Computed values

1. orthorhombic InNOZn (Pmc21, no. 26): SevenNet-l3i5 (machine-learned potential) V/N 14.3 Å³/atom
2. A-type Y2O3 (P-3m1), Mo substituting for Y, 1 in 12: HSE06 calculated widest gap in the density of states around EF 3.647 eV, calculated energy gap between occupied and unoccupied states 3.647 eV, total spin moment per cell 3 Bohr magnetons [measured: undoped Y2O3 (Ia-3): band gap 5.6 eV (approximate)]
3. SiO2 (Ibam), Cu substituting for Si (site 1 of 2), 1 in 12: r2SCAN total spin moment per cell 3 Bohr magnetons, maximum atom-resolved spin moment 1.141 Bohr magnetons
4. tetragonal LuPt2Si2 (P4/nmm, no. 129): r2SCAN a-axis length 4.092 Å, cell parameter along the c axis 9.995 Å
5. (100)-oriented tetragonal AgTbTe2 surface (P-421m, no. 113), thickness t = 3.5 Å: r2SCAN (remark: not the ground state) surface formation energy 0.54 J/m^2
6. (111)-oriented vacancy-ordered double perovskite I6PdRb2 surface, thickness t = 12.8 Å: r2SCAN surface formation energy 0.08 J/m^2
7. cubic NbVW2 (F-43m, no. 216), point defect Ti_V, 1 of 8 replaced: HSE06 density of states within about 0.4 eV of the Fermi energy 0.762 states/eV per atom
8. monoclinic Al2In2N3Sb (Pm, no. 6): HSE06 density of states within about 0.4 eV of the Fermi energy 0.110 states/eV per atom
9. O2RbSc, thin (110)-oriented layer, film thickness ~10 Å, plane indexed on the ordered lattice, K replacing the outermost Rb atoms: LDA E_vac − E_VBM 4.73 eV
10. monoclinic Hf2S5Se3Ti2 (Pm, no. 6): rVV10 density of states within about 0.4 eV of the Fermi energy 0.222 states/eV per atom
11. InAl6P4As3 (R3m), neutral As vacancy (site 3 of 3), 42-atom cell, from the pure elements: MACE-MPA-0 (machine-learned potential) (remark: doubtful) formation enthalpy 3.36 eV
12. tetragonal CsK3N8V4 (P-4m2, no. 115): HSE06 mass density 3.410 g/cm3, mean nearest-neighbour distance 2.173 Å, a-axis length 5.799 Å, cell parameter along the c axis 8.198 Å, average bond length from Cs to its 20 closest atoms 3.471 Å, average bond length from K to its 20 closest atoms 3.456 Å
13. trigonal Bi2FeHf3Zr3 (P31m, no. 157), point defect Sc_Zr, 1 of 9 replaced: r2SCAN density of states within about 0.4 eV of the Fermi energy 0.728 states/eV per atom
14. Zr2NiGe2 (C2/m): LDA density of states within about 0.2 eV of the Fermi energy 0.557 states/eV per atom
15. orthorhombic ScTe3 (Cmcm, no. 63), nanosheet, 2-layer-thick film: LDA density of states within about 0.2 eV of the Fermi energy 0.269 states/eV per atom
16. (001)-oriented orthorhombic MgNb2S4 surface (Pnnm, no. 58), thickness t = 5.0 Å: TASK E_vac − E_VBM 4.43 eV
17. Zn17AgSe18 (R3m): HSE06 (remark: doubtful: the moment doesn't fit the electron count, so bands are partly filled on this k-mesh) calculated widest gap in the density of states around EF 2.104 eV, calculated energy gap between occupied and unoccupied states 0.000 eV, maximum atom-resolved spin moment 0.093 Bohr magnetons
18. (110)-oriented tetragonal AuHfPd2 surface (P4/mmm, no. 123), thickness t = 7.3 Å: HSE12s density of states within about 0.2 eV of the Fermi energy 0.376 states/eV per atom
19. Mo2Pd3, (001) film, about 10 Å thick ({100} on the underlying cubic axes), with Ag for the outermost Pd: LDA workfunction 4.57 eV
20. HfNbCSn, (10-10) film, about 8 Å thick, with Pb for the outermost Sn: PBEsol density of states within about 0.2 eV of the Fermi energy 0.729 states/eV per atom
21. tetragonal FeLaMnSi2 (I-4m2, no. 119), point defect Fe_Si⁰, 25-atom supercell: PBEsol density of states within about 0.4 eV of the Fermi energy 0.849 states/eV per atom, near-EF spin polarization -15.83 %, total spin moment per cell 12.67 Bohr magnetons, maximum atom-resolved spin moment 2.078 Bohr magnetons
22. tetragonal PtTaZn2 (P4mm, no. 99): r2SCAN+rVV10 density of states within about 0.4 eV of the Fermi energy 0.323 states/eV per atom
23. orthorhombic Ca2Ga4SiZn3 (C222, no. 21): PBEsol density of states within about 0.4 eV of the Fermi energy 0.251 states/eV per atom
24. Sc2AsPO6 (R3m): WC V/N 14.2 Å³/atom
25. tetragonal LiRbTe2Zn (I-4m2, no. 119): HSE06 (remark: doubtful) harmonic average of the effective mass of holes over crystal directions 0.504 m0
26. (010)-oriented orthorhombic KO5RuSr2 surface (Immm, no. 71), thickness t = 9.1 Å: HISS (remark: not the ground state) magnetic moment per atom 0.33 μ_B/atom
27. orthorhombic Pb3Se4Sn (Cmmm, no. 65), point defect Bi_Pb (site 2 of 2), with 16.7% bismuth: HSE12 calculated energy gap between occupied and unoccupied states 0.000 eV
28. tetragonal CdHg2Se5Zn2 (I-4m2, no. 119): Stillinger-Weber (force field) V/N 25.8 Å³/atom
29. TaNb2N3 (P-3m1), O substituting for N (site 4 of 4), 1 in 24: SevenNet-0 (machine-learned potential) substitutional energy -1.99 eV
30. cubic Cr4Nb5Ta7 (P-43m, no. 215): PBEsol density of states within about 0.4 eV of the Fermi energy 1.205 states/eV per atom, mixing enthalpy with respect to Fm-3m Nb3Cr and Fm-3m Ta3Cr -19.42 meV atom⁻¹
31. rhombohedral H4La2Te (R-3m, no. 166), point defect P_Te, with 14.3% phosphorus: r2SCAN (remark: doubtful) maximum atom-resolved spin moment 0.528 Bohr magnetons
32. (100)-oriented tetragonal N3Sc2Y surface (P4/nmm, no. 129), thickness t = 9.8 Å: HSE06 E_vac − E_CBM 2.16 eV